{"formula": "FeCo2Ni", "sg": "P4/mmm", "case": "+0.5% biaxial strain in the (100) plane", "xc": "PET-OMat-S (machine-learned potential)", "energy relative to the unstrained cell [meV/atom]": 0.360, "mean in-plane stress, positive in tension [GPa]": 0.953}
{"formula": "InCu7O4", "sg": "C2/m", "case": "+1% uniaxial strain along [001], other dimensions held", "xc": "MACE-MPA-0+D3(BJ) (machine-learned potential)", "energy relative to the unstrained cell [meV/atom]": 0.349, "uniaxial stress, positive in tension [GPa]": 0.796}
{"formula": "InAlSb2", "sg": "P-4m2", "case": "+0.5% biaxial strain in the (001) plane", "xc": "PET-OMat-S (machine-learned potential)", "energy relative to the unstrained cell [meV/atom]": 0.314, "mean in-plane stress, positive in tension [GPa]": 0.302}
{"formula": "hexagonal WSSe", "sg": "#187", "case": "under biaxial strain of +4.5% in the (0001) plane, other dimensions fixed", "xc": "GFN1-xTB (tight binding)", "energy relative to the unstrained cell [meV/atom]": 46.63, "mean in-plane stress, positive in tension [GPa]": 8.536}
{"formula": "wurtzite gallium nitride", "case": "-1% strain applied along the [0001] axis", "xc": "Stillinger-Weber (force field)", "energy relative to the unstrained cell [meV/atom]": 1.102, "uniaxial stress, positive in tension [GPa]": -3.057}
{"formula": "ordered WSe1.5Te0.5", "case": "two-dimensional crystal, +2% in-plane biaxial strain", "xc": "Stillinger-Weber (force field)", "energy relative to the unstrained cell [meV/atom]": 10.92, "mean in-plane stress, positive in tension [N/m]": 2.592}
{"formula": "GaAl3O6", "sg": "R3", "case": "-0.75% biaxial strain in the (0001) plane", "xc": "LDA", "energy relative to the unstrained cell [meV/atom]": 1.710, "mean in-plane stress, positive in tension [GPa]": -4.367}
{"formula": "hexagonal silica", "sg": "#180", "case": "under biaxial strain of +2.4% in the (10-10) plane, other dimensions fixed", "xc": "PET-OMat-S (machine-learned potential)", "energy relative to the unstrained cell [meV/atom]": 15.30, "mean in-plane stress, positive in tension [GPa]": 7.019}